Computed values

Calculations on Ag3Co4Ir(11-20) surface in P3m1 (4.0 Å thick layer) with DFT-r2SCAN yield a specific surface energy of 1.72 J/m^2.

With r²SCAN+SOC, we obtain for Cu5PtSc6(010) surface in Cmmm (20.5 Å thick layer) (remark: doubtful: it includes the strain energy of another functional's geometry) a specific surface energy of 1.44 J/m^2.

Calculations on the (11-20) surface of hcp Ni in P63/mmc (6.1 Å film) with EAM (force field) yield a specific surface energy of 2.03 J/m^2. When Ni (Fm-3m) is measured, the mean surface energy is 1.94 J/m² (at melting point, in vacuum, zero creep).

With HISS+SOC, we obtain for Ba2CdO6Te(110) surface in Fm-3m (11.8 Å thick layer) (remark: doubtful: it includes the strain energy of another functional's geometry) a specific surface energy of 1.11 J/m^2.

With DFT-r2SCAN, we obtain for Cs2GeI4(100) surface in I4/mmm (11.6 Å thick layer) a specific surface energy of 0.13 J/m^2.

With DFT-r2SCAN, we obtain for Ni8SbSn2(001) surface in Immm (5.5 Å thick layer) a specific surface energy of 1.93 J/m^2.

Calculations on the (110) surface of Ca4ZnO5 in I4 (10.4 Å film) with DFT-r2SCAN yield a specific surface energy of 1.30 J/m^2.

With PET-OMAD-S (machine-learned potential), we obtain for Ag2Al(110) surface in P4/nmm (8.1 Å thick layer) a specific surface energy of 1.09 J/m^2.

Calculations on Ga2Y3Zn(10-10) surface in P-3m1 (4.3 Å thick layer) with DFT (LDA) (remark: doubtful: it includes the strain energy of another functional's geometry) yield a specific surface energy of 1.34 J/m^2.

Calculations on the (001) surface of ScPtIn2 in Cmcm (11.4 Å film) with HSEsol (remark: doubtful: it includes the strain energy of another functional's geometry) yield a specific surface energy of 1.49 J/m^2.

With vdW-DF3-opt1, we obtain for F3InTl(110) surface in C2/m (16.7 Å thick layer) (remark: doubtful: it includes the strain energy of another functional's geometry) a specific surface energy of 0.32 J/m^2.

Calculations on Pd2Pt8Rh(100) surface in C2/m (6.8 Å thick layer) with DFT-HSE06 (remark: doubtful: it includes the strain energy of another functional's geometry) yield a specific surface energy of 1.74 J/m^2.

Calculations on CoIr2Sc3(010) surface in Cmmm (6.7 Å thick layer) with r²SCAN+rVV10 (remark: doubtful: it includes the strain energy of another functional's geometry) yield a specific surface energy of 2.24 J/m^2.

With PET-MAD-S 1.6 (machine-learned potential), we obtain for Al4InIr5(110) surface in P4/mmm (8.4 Å thick layer) a specific surface energy of 2.09 J/m^2.

Calculations on HfPTe(010) surface in Immm (11.1 Å thick layer) with DFT-r2SCAN yield a specific surface energy of 0.36 J/m^2.

Calculations on CoPdY4(001) surface in C2/c (5.1 Å thick layer) with r²SCAN+rVV10 yield a specific surface energy of 1.12 J/m^2.

Calculations on FeLaRuSi2(100) surface in I-4m2 (8.2 Å thick layer) with DFT-r2SCAN (remark: doubtful) yield a specific surface energy of 1.77 J/m^2.

With r²SCAN+SOC, we obtain for Al2Au6Cu(001) surface in Fmmm (18.6 Å thick layer) (remark: doubtful: it includes the strain energy of another functional's geometry) a specific surface energy of 1.11 J/m^2.

With r²SCAN+rVV10+SOC, we obtain for Pd2Pt3Zn4(0001) surface in P-3m1 (8.0 Å thick layer) (remark: doubtful: it includes the strain energy of another functional's geometry) a specific surface energy of 1.93 J/m^2.

With MEAM (force field), we obtain for Ir(11-20) surface in R-3m (10.8 Å thick layer) a specific surface energy of 3.00 J/m^2.

Calculations on Ga4NP2Sb(11-20) surface in P3m1 (9.5 Å thick layer) with BLYP (remark: doubtful: it includes the strain energy of another functional's geometry) yield a specific surface energy of -0.13 J/m^2.

With DFT-PBEsol, we obtain for the (11-20) surface of FrRhF6 in R-3 (8.0 Å film) a specific surface energy of 0.07 J/m^2.

With DFT (LDA), we obtain for the (010) surface of Nb8Fe in Fmmm (9.7 Å film) (remark: doubtful: it includes the strain energy of another functional's geometry) a specific surface energy of 2.63 J/m^2.

Calculations on In2PdZr(010) surface in Cmcm (10.4 Å thick layer) with DFT (LDA) (remark: doubtful: it includes the strain energy of another functional's geometry) yield a specific surface energy of 1.34 J/m^2.